DFT results

[r²SCAN] Ba2InRuO6 in Fm-3m: splitting between the top valence band and the next same-spin band = 0.27 eV
[r²SCAN] Ti4GeN2S in P-6m2: plasma frequency = 4.50 eV, r.m.s. Fermi speed = 4.10 ×10⁵ m/s, ρ·λ = 11.3 ×10⁻¹⁶ Ω m², minimum plasma energy ħω_p = 2.82 eV, maximum plasma frequency = 5.13 eV, resistivity scaling figure of merit ρλ for the best axis = 8.84 ×10⁻¹⁶ Ω m²
[r²SCAN] MoCr3Ga2C2 in P3m1: absorptive part of the interband relative permittivity at 3 eV = 15, absorptive part of the interband relative permittivity at 5 eV = 14
[r²SCAN+rVV10] C12H24MgO2 in P-1: Bader partial charge averaged over Mg sites = 1.67 e, Bader partial charge averaged over H sites = 0.00 e, Bader partial charge averaged over C sites = 0.06 e, Bader partial charge averaged over O sites = -1.17 e
[r²SCAN] NbIr5Al4 in P4/mmm: heat of formation = -0.99 eV/atom
[r²SCAN] Ag4MgPd3O8 in C2/m: DOS(E_F) = 0.27 per eV per atom
[r²SCAN] HfZn11Al in C2/m: 5d-projected local density of states at the Fermi level per eV per hafnium atom = 0.97, 3d-projected local density of states at the Fermi level per eV per zinc atom = 0.006, 3p-projected local density of states at the Fermi level per eV per aluminum atom = 0.19
[r²SCAN] beta-CdUO4: m*_h,∥c = 3.3 m₀, hole effective mass along a = 4.3 m₀, hole effective mass along [010] = 6.0 m₀
[r²SCAN] LiNbO3 in P2_1/c: number of electrons in occupied 4d states per Nb atom = 2.5, centre of gravity of the occupied Nb 4d states with respect to the top of the valence band = -3.35 eV, number of electrons in occupied 2p states per O atom = 4.9, centre of gravity of the occupied O 2p states with respect to the top of the valence band = -1.94 eV
[r²SCAN+U] Ac2CuMnO6 in C2/m: crystallographic density D_x = 9.09 g/cc
[r²SCAN] Ba2Mg6CuZn in Fm-3m: magnetic moment per atom = 0.20 Bohr magnetons per atom
[r²SCAN+U] K2FePu3O12 in C2/m: absolute local spin moment on Fe including SOC = 3.91 μB, spin contribution to the total magnetic moment with SOC = 9.81 μB per formula unit
[r²SCAN+rVV10] CuRhTe4 in P2/m: real part of the relative permittivity at 633 nm = 4.5, optical dielectric constant (imaginary part, 633 nm) = 25
[r²SCAN+U+rVV10] NaTiSnCl6 in C2/c: electron eff. mass (12° off the (100) normal) = 6.3 m₀, electron effective mass m_e* at 12° from c = 23 m₀, electron effective mass along the b axis = 42 m₀
[r²SCAN] PrZn2 in Imma: 5d-projected local density of states at the Fermi level per eV per praseodymium atom = 1.48, 3d-projected local density of states at the Fermi level per eV per zinc atom = 0.014
[HSE06] La5Os2O12 in C2/m: calculated smallest direct band-gap energy E_g,dir = 1.26 eV
[r²SCAN] BaPd4P2 in Cmmm: bulk elastic modulus = 81 GPa
[r²SCAN] CaAu2In3 in Pmc2_1: principal EFG component V_zz at the Ca site = 1.19 ×10²¹ V/m², EFG asymmetry (Ca) = 0.12, Ca NQCC (absolute value) = 1.17 MHz, highest Ca NQR frequency = 0.251 MHz
[r²SCAN] BaCuMnS3 in Cmcm: μ_0M = 0.38 T, spin polarisation at the Fermi level = 97 %
[r²SCAN shifted to the HSE06 gap] Ge7Si9 in P1: refractive index at 589 nm nearly parallel to a* = 4.09, refractive index at 589 nm at 26° to the c axis = 4.10, refractive index at 589 nm for light polarized at 27° to b = 4.11
[r²SCAN+rVV10] HTeSe2 in C2/m: calculated band gap E_g = 0.00 eV
[HSE06] CsNaPuF6 in P-31c: calculated smallest direct band-gap energy E_g,dir = 3.99 eV
[r²SCAN] La2Ni3ZnSb4 in P-4m2: heat of formation = -0.69 eV/atom
[r²SCAN] Ba2SrWO6 in C2/m: G = 37.8 GPa, elastic modulus (E) = 102 GPa, lateral contraction ratio ν = 0.35, crystallographic density D_x = 6.73 g/cc, bulk modulus B = 113 GPa, universal anisotropy index A^U = 1.4